Calculated properties

Calculations on AuNiSn2 (P-6m2) (-2.4% biaxial strain in the (0001) plane) with PBE yield a lattice parameter a of 4.059 Å, a unit cell dimension c of 11.17 Å, a calculated density of 10.28 g/cm^3, a mean nearest-neighbor separation of 2.648 Å, a distance from gold to the closest atom in its first coordination shell of 2.741 Å and a maximum first-shell bond length around gold of 3.188 Å.